Q: What does PBEsol give for a neutral Zr-on-La antisite in La6ZrO12 (space group R-3) (38-atom cell)?
A: The DOS near EF (about ±0.4 eV) is 0.937 states/eV per atom.

Q: What does BEEF-vdW give for S substituting for N (site 2 of 2) in TaCrN (space group P31m) (1 in 9)?
A: The DOS near EF (about ±0.4 eV) is 0.745 states/eV per atom.

Q: What does HSEsol give for the Ge(Sn) defect in Sn4AgPd (space group No. 123) (1 in 16)?
A: The DOS near EF (about ±0.4 eV) is 0.408 states/eV per atom.

Task: estimate the optB86b-vdW result for the neutral V(Nb) defect (next to 4 Ge, 2 Nb, 4 Si and 2 Ti) in Nb4Ti4Si5Ge3 (space group No. 6) (32-atom cell).
Answer: DOS near EF (about ±0.4 eV) 0.637 states/eV per atom